First-principles data

compound; space group; functional; shear modulus G [GPa]; elastic modulus (E) [GPa]; experiment
MgSiO3; P63/mmc; r2SCAN meta-GGA; 95; 246; "MgSiO3 (bridgmanite, Pnma): shear modulus 184.2 GPa; MgSiO3 (phase not stated): Young's modulus 90 GPa (ceramic)"
NbMn2; I4/mmm, #139; r2SCAN+rVV10; 62; 156; -